Calculated properties

PBEsol on HSE06 geometries run on wurtzite aluminum nitride, defect pair of a vacancy on the N sublattice and a Sc substitutional on Al, charge +2, spin 1/2, about Cs symmetry, nucleus: Al with 3 N at 1.82 to 1.84 Å, 3.43 Å from the atom with the most spin finished: ²⁷Al quadrupolar coupling constant = 24.6 MHz, spin density integrated over the atom's Voronoi cell = 0.059 electrons